Simulation summary

Task: estimate the DFT-r2SCAN result for B<sub>2</sub>MgO<sub>6</sub>Ti (R-3).
Answer: max. principal κ<sub>L</sub> (300 K, BTE, r2SCAN) 14.84 W/m-K

Q: What does DFT-r2SCAN give for Rb<sub>2</sub>S<sub>3</sub>Si (C2/m)?
A: The max. principal κ<sub>L</sub> (300 K, BTE, r2SCAN) is 0.74 W/m-K.